{"compound": "uncovered (111) face of copper", "system": "surface Cu atom (bonded to 9 Cu, and to Cl and Ge of the adsorbate; 0.1 Å above the adsorbate-free surface's top heavy atom; one of 2 alike) beside intact adsorbed GeCl2, surface coverage 1.14 nm⁻²", "method": "r2SCAN+rVV10", "remark": "at best metastable, as a reacted form is lower", "lower end of the Cu–Cu bond-length range [Å]": 2.52, "maximum Cu–Cu bond length [Å]": 2.57, "interatomic distance of the Cu-Cl bond (substrate to adsorbate) [Å]": 2.37, "interatomic distance of the Cu-Ge bond (substrate to adsorbate) [Å]": 2.83}